Calculated properties

formula, symmetry, system, functional, electron work function [eV]
(100)-oriented Y2ZrP3 surface, I4/mmm, 3.9 Å slab, DFT (PBEsol), 3.38